Simulation summary

SrRh<sub>2</sub>Al<sub>8</sub> (Pbam)
functional: r²SCAN
zz component of the Sr electric-field-gradient tensor in its principal axis system: -4.07 ×10²¹ V/m²
Sr-site field-gradient asymmetry parameter: 0.40
magnitude of C<sub>Q</sub>(Sr): 30.0 MHz
highest zero-field quadrupole resonance frequency of the Sr nuclei: 4.94 MHz

GdCrO3 (Pnma)
functional: r2SCAN+U
zz component of the Gd electric-field-gradient tensor in its principal axis system: -13.7 ×10²¹ V/m²
Gd-site field-gradient asymmetry parameter: 0.01
magnitude of C<sub>Q</sub>(Gd): 422 MHz
highest zero-field quadrupole resonance frequency of the Gd nuclei: 211 MHz
zz component of the Cr electric-field-gradient tensor in its principal axis system: 0.66 ×10²¹ V/m²
Cr-site field-gradient asymmetry parameter: 0.91

tetragonal YMn2Ga4 (I4/mmm, No. 139)
functional: r²SCAN
zz component of the Ga electric-field-gradient tensor in its principal axis system: -2.81 ×10²¹ V/m²
Ga-site field-gradient asymmetry parameter: 0.92
magnitude of C<sub>Q</sub>(Ga): 11.6 MHz
highest zero-field quadrupole resonance frequency of the Ga nuclei: 6.59 MHz

Y<sub>6</sub>As<sub>3</sub>TeS<sub>2</sub> (C2/m)
functional: r²SCAN
zz component of the Te electric-field-gradient tensor in its principal axis system: 3.63 ×10²¹ V/m²
Te-site field-gradient asymmetry parameter: 0.52
zz component of the S electric-field-gradient tensor in its principal axis system: 0.63 ×10²¹ V/m²
S-site field-gradient asymmetry parameter: 0.53
magnitude of C<sub>Q</sub>(S): 1.06 MHz
highest zero-field quadrupole resonance frequency of the S nuclei: 0.557 MHz

RbMnICl<sub>2</sub> (P2<sub>1</sub>/m)
functional: r2SCAN+U+rVV10
zz component of the Rb electric-field-gradient tensor in its principal axis system: 2.17 ×10²¹ V/m²
Rb-site field-gradient asymmetry parameter: 0.56
magnitude of C<sub>Q</sub>(Rb): 7.00 MHz
highest zero-field quadrupole resonance frequency of the Rb nuclei: 3.68 MHz
zz component of the Mn electric-field-gradient tensor in its principal axis system: -5.33 ×10²¹ V/m²
Mn-site field-gradient asymmetry parameter: 0.76

NaBaPt<sub>2</sub>Pb<sub>4</sub> (Amm2)
functional: r²SCAN
zz component of the Na electric-field-gradient tensor in its principal axis system: -0.79 ×10²¹ V/m²
Na-site field-gradient asymmetry parameter: 0.53
magnitude of C<sub>Q</sub>(Na): 2.00 MHz
highest zero-field quadrupole resonance frequency of the Na nuclei: 1.04 MHz
zz component of the Ba electric-field-gradient tensor in its principal axis system: -9.80 ×10²¹ V/m²
Ba-site field-gradient asymmetry parameter: 0.70

Ca<sub>2</sub>MnRh<sub>3</sub>As<sub>4</sub> (P-4m2)
functional: r²SCAN
zz component of the Ca electric-field-gradient tensor in its principal axis system: 0.52 ×10²¹ V/m²
Ca-site field-gradient asymmetry parameter: 0.32
magnitude of C<sub>Q</sub>(Ca): 0.516 MHz
highest zero-field quadrupole resonance frequency of the Ca nuclei: 0.109 MHz
zz component of the Mn electric-field-gradient tensor in its principal axis system: 1.28 ×10²¹ V/m²
Mn-site field-gradient asymmetry parameter: 0.79

Sr<sub>2</sub>AuZn (Amm2)
functional: r²SCAN
zz component of the Zn electric-field-gradient tensor in its principal axis system: 3.93 ×10²¹ V/m²
Zn-site field-gradient asymmetry parameter: 0.61
magnitude of C<sub>Q</sub>(Zn): 11.6 MHz
highest zero-field quadrupole resonance frequency of the Zn nuclei: 3.28 MHz

Sr<sub>2</sub>CdO<sub>2</sub>Br<sub>2</sub> (C2/m)
functional: r²SCAN
zz component of the Sr electric-field-gradient tensor in its principal axis system: 7.82 ×10²¹ V/m²
Sr-site field-gradient asymmetry parameter: 0.68
magnitude of C<sub>Q</sub>(Sr): 57.7 MHz
highest zero-field quadrupole resonance frequency of the Sr nuclei: 9.24 MHz
zz component of the Cd electric-field-gradient tensor in its principal axis system: -34.7 ×10²¹ V/m²
Cd-site field-gradient asymmetry parameter: 0.09

In<sub>2</sub>SiF<sub>6</sub> (P6<sub>3</sub>mc)
functional: r²SCAN
zz component of the Si electric-field-gradient tensor in its principal axis system: 0.139 ×10²¹ V/m²
Si-site field-gradient asymmetry parameter: 0.00

LaRhAl2 (Cmcm)
functional: r²SCAN
zz component of the Al electric-field-gradient tensor in its principal axis system: 2.39 ×10²¹ V/m²
Al-site field-gradient asymmetry parameter: 0.03
magnitude of C<sub>Q</sub>(Al): 8.48 MHz
highest zero-field quadrupole resonance frequency of the Al nuclei: 2.54 MHz

Sr<sub>2</sub>CuInO<sub>3</sub>S (P4/nmm)
functional: r²SCAN
zz component of the Cu electric-field-gradient tensor in its principal axis system: 1.24 ×10²¹ V/m²
Cu-site field-gradient asymmetry parameter: 0.00
magnitude of C<sub>Q</sub>(Cu): 6.57 MHz
highest zero-field quadrupole resonance frequency of the Cu nuclei: 3.29 MHz
zz component of the In electric-field-gradient tensor in its principal axis system: 9.03 ×10²¹ V/m²
In-site field-gradient asymmetry parameter: 0.00